Simulation summary

An O atom (bonded to 1 In, 1 Ga and 2 Zn; 3.80 Å from the defect) at an O vacancy (charge 0; the missing O was bonded to 1 In, 1 Ga and 2 Zn; nearest metals Zn at 1.8 Å, Ga at 1.9 Å, In at 2.0 Å, Zn at 2.5 Å and Zn at 3.7 Å) in amorphous InGaZnO4 (cooled at 270 K/ps) was studied in LAK on r²SCAN geometries (remark: such values missed their lab check; a learned potential made the glass), where its ¹⁷O C_Q equals -2.23 MHz.